Computed values

DFT (PBEsol) gives CsHfBr3 (P63/mmc) (on the lattice of CsHfI3) a density of electronic states g(E) within roughly 0.2 eV on either side of the Fermi level of 0.632 states/eV per atom.
DFT (PBEsol) predicts that Sr2MnReO6 (Fm-3m) (at 8 GPa) (remark: doubtful) has a density of electronic states g(E) within roughly 0.2 eV on either side of the Fermi level of 0.296 states/eV per atom, a spin polarisation near the Fermi level of -4.76 % and a largest atomic spin magnetic moment of 2.503 μB.
r2SCAN+rVV10 predicts that Hf3Co2NiSi3 (P3m1) has a density of electronic states g(E) within roughly 0.2 eV on either side of the Fermi level of 0.259 states/eV per atom.
DFT (PBEsol) predicts that FeCo3Pt3 (Cm) (on the lattice of FeCo3Ni3) has a density of electronic states g(E) within roughly 0.2 eV on either side of the Fermi level of 1.300 states/eV per atom, a spin polarisation near the Fermi level of 9.37 % and a largest atomic spin magnetic moment of 2.036 μB.
r2SCAN meta-GGA gives Tl4Bi3Sb (I4/mmm) a density of electronic states g(E) within roughly 0.2 eV on either side of the Fermi level of 0.429 states/eV per atom.
PBEsol+D3 predicts that CuAgF2 (Pmma) (remark: doubtful: it relaxed to a cell whose proportions differ from the given one's by over 8%) has a density of electronic states g(E) within roughly 0.2 eV on either side of the Fermi level of 0.540 states/eV per atom.
WC gives BaGe2 (P-3m1) (on the lattice of BaSi2) a density of electronic states g(E) within roughly 0.2 eV on either side of the Fermi level of 0.112 states/eV per atom.
DFT-LDA gives MnCdAl2 (I4/mmm) (remark: not the ground state) a density of electronic states g(E) within roughly 0.2 eV on either side of the Fermi level of 0.331 states/eV per atom, a mean Fermi speed of 2.883 10⁵ m/s, a spin polarisation near the Fermi level of 46.48 %, a polycrystalline shear modulus in the Voigt-Reuss-Hill approximation of 65.25 GPa, an E_Hill of 167.6 GPa and a C11 of 193.2 GPa.
vdW-DF3-opt2 predicts that BeAg2PbS4 (I-42m) has a density of electronic states g(E) within roughly 0.2 eV on either side of the Fermi level of 0.431 states/eV per atom.
DFT-LDA predicts that RbKCo4Te4 (C2/m) (no spin) has a density of electronic states g(E) within roughly 0.2 eV on either side of the Fermi level of 1.048 states/eV per atom.
DFT-LDA predicts that γ-CuTi-type TiAg (+0.8% uniaxial strain along [110]) has a density of electronic states g(E) within roughly 0.2 eV on either side of the Fermi level of 0.508 states/eV per atom.
LAK gives TiB2 (P6/mmm) (on the lattice of CrB2) a density of electronic states g(E) within roughly 0.2 eV on either side of the Fermi level of 0.121 states/eV per atom.